Calculated properties

1. Zr2Sn4S5ClSe6 (#8), distant pair: r²SCAN+D3(BJ) shortest distance between the two Cl atoms 7.227 Å